Calculated properties

formula	system	method	conduction band minimum below the vacuum level [eV]
In2HfO5	film with its surfaces parallel to the (001) planes, approximately 11 Å thick, indexed in the ordered unit cell, with Ga on the outermost In sites	vdW-DF	4.68